| compound | space group | theory | result |
|---|---|---|---|
| InRh₃Hf₂ | P4/mmm, tetragonal | DFT (r2SCAN) | ⟨q_Bader⟩(Hf) 1.71 e; ⟨q_Bader⟩(Rh) -1.29 e; ⟨q_Bader⟩(In) 0.46 e |
| ScLaP | P4/nmm, tetragonal | DFT (r2SCAN) | ε″ (interband, 0.5 eV) 27; ε″ (interband, 0.75 eV) 32; ε″ (interband, 1 eV) 23; ε″ (interband, 1.25 eV) 15; ε″ (interband, 1.5 eV) 14; ε″ (interband, 2 eV) 11 |
| UIn₂TlI₆ | R3, rhombohedral | r2SCAN+U | theoretical direct band gap 2.27 eV; theoretical electronic band gap Eg with SOC included 1.76 eV |
| MoTl₂RbF₆ | P2₁/c, monoclinic | r2SCAN+U | heat of formation -2.53 eV per atom |
| C₁₅H₁₄N₄O₅ | P1̄, triclinic | r2SCAN+rVV10 | mean atomic volume 9.2 Å³/atom |
| VPuTlO₆ | C2, monoclinic | r2SCAN+U | μ0M 0.14 T |
| MnNiRb₂S₄ | Fddd, orthorhombic | r2SCAN+rVV10 | net magnetization 0.00 Bohr magnetons per atom |
| DyPdTl | P-62m | DFT (r2SCAN) | electric field gradient Vzz at Tl -18.7 ×10²¹ V/m²; EFG asymmetry parameter η at the Tl site 0.34 |